{"formula": "wurtzite AlN", "sg": "P63mc", "case": "Sc on Al's site next to interstitial N, charge -1, Cs symmetry, local vibrational mode: the 2nd highest of 2, mainly a stretch of Al-N", "xc": "HSE06 at r2SCAN's lattice", "remark": "may lie within the host's longitudinal optical band", "ω_harm [cm^-1]": 907}
{"formula": "tantalum disilicide", "sg": "P6222", "case": "tantalum-site potassium (K_Ta)", "xc": "PBEsol on r2SCAN geometries", "remark": "not checked against measurements", "dissolution energy of K with elemental bulk K and Ta as reference states [eV]": 6.59}
{"formula": "free-standing TiO2(110) thin film (rutile, P42/mnm, 6 cation layers)", "case": "2×1 cell, bare, doped with 2 N for O and 1 O vacancy per 38 Å² cell, dopants in the outermost cation layer", "xc": "r2SCAN+rVV10", "remark": "not checked against measurements", "mean doping-induced bond-vector change in cation layer 1 from the dopant-side face [Å]": 0.39, "mean doping-induced bond-vector change in cation layer 2 from the dopant-side face [Å]": 0.11, "mean doping-induced bond-vector change in cation layer 3 from the dopant-side face [Å]": 0.06, "mean doping-induced bond-vector change in cation layer 4 from the dopant-side face [Å]": 0.03, "mean doping-induced bond-vector change in cation layer 5 from the dopant-side face [Å]": 0.02, "mean doping-induced bond-vector change in cation layer 6 from the dopant-side face [Å]": 0.01}
{"formula": "In-Ga-Zn oxide (amorphous, 1:3:2 metal atomic ratio)", "case": "O atom (bonded to 2 In, 1 Ga and 1 Zn; 3.88 Å from the defect) at interstitial H (charge +1; as a hydroxyl; nearest metals Zn at 2.3 Å, Ga at 2.3 Å, Zn at 2.8 Å, Ga at 2.9 Å and Ga at 3.0 Å)", "xc": "r2SCAN meta-GGA", "remark": "such values missed their lab check; a learned potential made the glass; includes a lasting rearrangement of the glass", "NQCC C_Q for ¹⁷O [MHz]": -2.58, "EFG asymmetry parameter η": 0.73}
{"formula": "(101) face of alpha-cristobalite SiO2 carrying 4.9 hydroxyls per square nanometre as single silanols", "case": "surface O atom (bonded to Si, and to Sb of the adsorbate; 0.4 Å below the adsorbate-free surface's top heavy atom) beside the adsorbed product of the step O-H* + Sb(NMe2)3 → O-Sb(NMe2)2* + HNMe2, coverage 0.61 per nm²", "xc": "HSE06 ΔSCF on r2SCAN+rVV10 geometries", "remark": "its lab check passed, but had no case like this; the product may have lower forms; less sure, as electrons probably drifted into a level that the hole pulls down", "O 1s core-level binding energy (CLBE, from the surface's pre-adsorption vacuum level, aligned to one measured peak) [eV]": 536.85, "XPS chemical shift of O 1s from the substrate component [eV]": -1.10}
{"formula": "zinc oxide", "sg": "P63mc", "case": "wurtzite structure, under a constant hydrostatic pressure of 8 GPa, in tension along [0001], other stresses relaxed, stress and strain counted from the hydrostatic state", "xc": "r2SCAN meta-GGA", "remark": "not checked against measurements", "ideal strength in tension (first peak of the true stress vs. strain curve) [GPa]": 42.1, "engineering strain at the peak of the tensile stress–strain curve [%]": 22.5}
{"formula": "amorphous In-Zn oxide (In:Zn = 2:1)", "case": "Zn atom (bonded to 4 O; to 5 O without the defect; 2.36 Å from the defect) at an O vacancy holding one H (charge +1; as H on metal; the missing O was bonded to 3 In and 1 Zn; nearest metals In at 2.1 Å, Zn at 2.4 Å, In at 2.6 Å, In at 2.7 Å and In at 3.0 Å)", "xc": "r2SCAN meta-GGA", "remark": "such values missed their lab check; a learned potential made the glass; includes a lasting rearrangement of the glass", "⁶⁷Zn quadrupolar coupling constant C_Q [MHz]": 31.0, "EFG asymmetry parameter η": 0.30}
{"formula": "cubic yttrium oxide", "case": "fluorine-fluorine pair (F_O–F_O), charge -1, spin 1/2, about C1 symmetry, nucleus: F with 4 Y at 2.34 to 2.49 Å and 1 F at 2.49 Å, part of the defect, 2.34 Å from the atom with the most spin", "xc": "HSE06 hybrid DFT", "remark": "in a test radical the isotropic part was over 25% off the all-electron value", "principal fluorine-19 hyperfine coupling closest to zero [MHz]": 3.51, "intermediate-magnitude principal value of the ¹⁹F hyperfine tensor [MHz]": 6.62, "largest-magnitude principal value of the ¹⁹F hyperfine tensor [MHz]": 10.2, "core-polarisation correction to a_iso(¹⁹F) [MHz]": -0.90}
{"formula": "an antiparallel bilayer of CdI2-type ZnBr2 on PtSe2 in AbC BaC stacking", "case": "sites lettered from the bottom, anions in capitals, strained to a common lattice", "xc": "r2SCAN+rVV10", "remark": "not checked against measurements", "vacuum-aligned VBM (upper-side vacuum as zero, at 0.10 of the Γ-to-K path) [eV]": -5.852, "contribution of layer 1 from the bottom to the valence band maximum [%]": 100, "contribution of layer 2 from the bottom to the valence band maximum [%]": 0.00, "CBM energy vs. the upper vacuum level (at 0.44 of Γ→M) [eV]": -4.244, "layer-projected weight of the conduction band minimum (CBM) on layer 1 from the bottom [%]": 98, "layer-projected weight of the conduction band minimum (CBM) on layer 2 from the bottom [%]": 2}
{"formula": "α-Al2O3", "sg": "R-3c", "case": "Hf on Al's site next to interstitial H, in its lowest form at each charge", "xc": "r2SCAN meta-GGA", "remark": "not checked against measurements", "algebraically smallest eigenvalue of Pij, the elastic dipole tensor, in the 0 charge state (positive if the crystal expands) [eV]": 12.3, "intermediate eigenvalue of the elastic dipole tensor in charge state 0 (positive for lattice expansion) [eV]": 24.5, "maximum eigenvalue of the elastic dipole tensor Pij for q = 0 (positive = expansive) [eV]": 24.5}
{"formula": "bare amorphous HfO2", "case": "etch step Br2(g) → Br (on 1 Hf and 1 O) + Br (on 1 Hf) (Br2 breaking its Br-Br bond), 1.19 nm² cell", "xc": "ωB97M-V//r2SCAN+rVV10", "remark": "not checked against measurements; one patch of a glass that a learned potential made", "energy of reaction, separated reactants to product [eV]": -1.19, "E(lowest product found) − E(separated reactants) for the same dissociation (product bonding may differ from the equation) [eV]": -1.67}
{"formula": "boron nitride", "sg": "P63/mmc", "case": "layered hexagonal structure, in tension along [10-10], other stresses relaxed", "xc": "rev-vdW-DF2", "remark": "the same calculation in r2SCAN+rVV10 missed its lab check", "ideal strength in tension (first peak of the true stress vs. strain curve) [GPa]": 87.0}
{"formula": "one In atom on free-standing monolayer 1H-MoS2 with two S vacancies, one in each face and as close as they can be, at 4% biaxial tension", "xc": "HSE06+rVV10 on r2SCAN+rVV10 geometries", "remark": "the same calculation in r2SCAN+rVV10 missed its lab check", "E_ads at the most favorable site, referenced to the isolated atom, positive for binding [eV]": 3.12, "energy of the most strongly bound site measured from the adatom state on the pristine sheet [eV]": -0.93}
{"formula": "solid Gd(C13H32N3Si2)(hmds)2 (C13H32N3Si2 has SMILES CC(C)N=C([N-]C(C)C)N([Si](C)(C)C)[Si](C)(C)C)", "case": "molecular crystal, space group P21/c, 4 formula units per primitive cell, hypothetical packing copied from the Ce analogue", "xc": "PBE0-D4//rev-vdW-DF2", "remark": "the same calculation in rev-vdW-DF2 missed its lab check on differences between like compounds", "E_sub (no ZPE or thermal corrections) [kJ/mol]": 134.8, "sublimation enthalpy at 298 K from the static energy with a −2RT correction [kJ/mol]": 129.9, "change in D4 dispersion energy on sublimation (static, gas minus crystal) [kJ/mol]": 174.2}
{"formula": "In-Ga-Zn oxide (amorphous, 3:1:1 metal atomic ratio)", "case": "O atom (of a hydroxyl; neighbours Zn at 2.02 Å (which has 4 O), In at 2.19 Å (6 O), In at 2.35 Å (6 O); H at 0.990 Å; 0.99 Å from the defect) at interstitial H (charge +1; as a hydroxyl; nearest metals Zn at 2.3 Å, In at 2.6 Å, In at 2.6 Å, In at 2.6 Å and In at 3.0 Å), 1 eV broadening, energy scale calibrated to ZnO's measured peak", "xc": "r2SCAN with a full core hole", "remark": "such values missed their lab check; a learned potential made the glass; the structure isn't a minimum in HSE06; includes a lasting rearrangement of the glass", "oxygen K-edge XAS onset (0.25 Mb cross-section threshold) [eV]": 533.50, "O K-edge XAS centroid (528–548 eV) [eV]": 539.17, "energy of the absorption maximum in the single-peaked O K-edge spectrum [eV]": 537.3}
{"formula": "bare W(110)", "case": "ordered monolayer of the alcohol C10H5F17O (R-OH → RO* + ½ H2, R = 1H,1H,2H,2H-perfluorodecyl)", "xc": "optB88-vdW on rev-vdW-DF2 geometries", "remark": "not checked against measurements; a small difference, which magnifies errors", "ΔE_rxn per additional molecule for a coverage change from 2.36 to 2.83 nm⁻² (exothermic if negative) [eV]": -3.0, "ΔE_rxn per additional molecule for a coverage change from 2.83 to 3.54 nm⁻² (exothermic if negative) [eV]": -2.5}